{"compound": "Cr₂NbWN₄", "space_group": "P3m1, no. 156", "system": "(0001) in-plane biaxial strain of -0.8%", "method": "MN15-L", "electronic density of states near the Fermi level (within about 0.2 eV) [states/eV per atom]": 0.356}
{"compound": "TiPtSe₃Te", "space_group": "Cm, no. 8", "system": "under 1.5 GPa", "method": "hybrid DFT (HSE06)", "electronic density of states near the Fermi level (within about 0.2 eV) [states/eV per atom]": 0.071}